Task: estimate the r2SCAN result for CaLu2NSb [P4/mmm, tetragonal].
Answer: formation energy -1.11 eV per atom

Q: What does PET-MAD-S 1.6 (machine-learned potential) give for AgCuIn [I4mm, tetragonal]?
A: The shear modulus (Hill average) is 23.44 GPa, the Young's modulus (Hill average) is 64.71 GPa, the elastic constant C11 is 95.09 GPa, the elastic constant C12 is 86.12 GPa, the elastic constant C13 is 84.80 GPa and the elastic constant C33 is 112.5 GPa.